DFT results

A C atom (bonded to 3 H and C; C-C 1.53 Å; one of 2 alike) of intact adsorbed AlEt3 on pristine CoSi2(111) terminated by a complete Si–Co–Si triple layer (surface coverage 0.91 nm⁻²) was studied in r²SCAN ΔSCF on r²SCAN+rVV10 geometries (remark: not checked against measurements; at best metastable, as a reacted form is lower), where its core-level C 1s binding-energy shift (relative to C bonded to 3 H and C in gaseous AlEt3, after adding the adsorbate-free surface's work function) equals -1.18 eV, its initial-state part of the C 1s shift (relative to C bonded to 3 H and C in gaseous AlEt3, after adding the adsorbate-free surface's work function) equals 0.59 eV and its final-state (screening) part of the C 1s shift (relative to C bonded to 3 H and C in gaseous AlEt3, after adding the adsorbate-free surface's work function) equals -1.77 eV.
A C atom (in C2H5; bonded to 3 H and C, and to Co of the surface) of reacted AlEt3 (split into C4H10Al (on Co) and C2H5 (on Co)) on bare (0001)-oriented cobalt surface (surface coverage 1.19 nm⁻²) was studied in r²SCAN ΔSCF on r²SCAN+rVV10 geometries (remark: not checked against measurements; other products may be lower), where its core-level C 1s binding-energy shift (relative to C bonded to 3 H and C in gaseous AlEt3, after adding the adsorbate-free surface's work function) equals -0.59 eV, its initial-state part of the C 1s shift (relative to C bonded to 3 H and C in gaseous AlEt3, after adding the adsorbate-free surface's work function) equals 2.16 eV and its final-state (screening) part of the C 1s shift (relative to C bonded to 3 H and C in gaseous AlEt3, after adding the adsorbate-free surface's work function) equals -2.75 eV.
A C atom (in C4H13NSi2; bonded to 3 H and Si; one of 4 alike) of reacted SiMe3(NHSiMe3) (split into C4H13NSi2 (on Rh) and 2 × CH3 (on Rh)) on bare (111)-oriented rhodium surface (surface coverage 1.01 nm⁻²) was studied in r²SCAN ΔSCF on r²SCAN+rVV10 geometries (remark: not checked against measurements; other products may be lower; the hole is probably overscreened in this small cell), where its core-level C 1s binding-energy shift (relative to C bonded to 3 H and Si in gaseous SiMe3(NHSiMe3), after adding the adsorbate-free surface's work function) equals -0.19 eV and its final-state (screening) part of the C 1s shift (relative to C bonded to 3 H and Si in gaseous SiMe3(NHSiMe3), after adding the adsorbate-free surface's work function) equals -1.81 eV.
Within RPBE ΔSCF on r²SCAN+rVV10 geometries, a C atom (bonded to 3 H and N; one of 3 alike) of intact adsorbed NMe3 on bare RuAl(110) (coverage 1.00 per nm²) (remark: not checked against measurements) is found to have a core-level C 1s binding-energy shift (relative to C bonded to 3 H and N in gaseous NMe3, after adding the adsorbate-free surface's work function) of -0.90 eV.
A C atom (bonded to 3 H and C) of intact adsorbed BuOH on bare (110)-oriented tungsten surface (surface coverage 0.88 nm⁻²) was studied in RPBE ΔSCF on r²SCAN+rVV10 geometries (remark: not checked against measurements; the hole is probably overscreened in this small cell), where its core-level C 1s binding-energy shift (relative to C bonded to 3 H and C in gaseous BuOH, after adding the adsorbate-free surface's work function) equals -0.89 eV.
A C atom (in C5MoO5; bonded to O and Mo; C-O 1.13 Å, C-Mo 2.08 Å) of reacted Mo(CO)6 (split into C5MoO5 (on Ir and O) and CO (on Ir)) on p(2×2)-O/Ir(111) (0.25 ML, fcc hollow) (surface coverage 0.98 nm⁻²) was studied in r²SCAN ΔSCF on r²SCAN+rVV10 geometries (remark: not checked against measurements; other products may be lower), where its core-level C 1s binding-energy shift (relative to C bonded to O and Mo in gaseous hexacarbonylmolybdenum, after adding the adsorbate-free surface's work function) equals -1.79 eV, its initial-state part of the C 1s shift (relative to C bonded to O and Mo in gaseous hexacarbonylmolybdenum, after adding the adsorbate-free surface's work function) equals 1.00 eV and its final-state (screening) part of the C 1s shift (relative to C bonded to O and Mo in gaseous hexacarbonylmolybdenum, after adding the adsorbate-free surface's work function) equals -2.79 eV.
A C atom (in C3H9Si; bonded to 3 H and Si; one of 3 alike) of the adsorbed product of the step Ge-H* + SiMe3(NMe2) → Ge-SiMe3* + HNMe2 on 2×1-reconstructed Ge(100) slab with both atoms of every dimer singly H-terminated (surface coverage 0.78 nm⁻²) was studied in r²SCAN ΔSCF on r²SCAN+rVV10 geometries (remark: not checked against measurements; the product may have lower forms), where its core-level C 1s binding-energy shift (relative to C bonded to 3 H and Si in gaseous SiMe3(NMe2)) equals -0.88 eV, its initial-state part of the C 1s shift (relative to C bonded to 3 H and Si in gaseous SiMe3(NMe2)) equals 0.64 eV and its final-state (screening) part of the C 1s shift (relative to C bonded to 3 H and Si in gaseous SiMe3(NMe2)) equals -1.52 eV.
Within PBEsol ΔSCF on r²SCAN+rVV10 geometries, a C atom (bonded to 3 H and Si; one of 3 alike) of intact adsorbed SiMe3Cl on (-111)-oriented monoclinic ZrO2 after surface hydroxylation (4.5 × 10¹⁴ OH/cm² in bridging sites) (surface coverage 0.75 nm⁻²) (remark: not checked against measurements; at best metastable, as a reacted form is lower) is found to have a core-level C 1s binding-energy shift (relative to C bonded to 3 H and Si in gaseous SiMe3Cl) of -0.35 eV.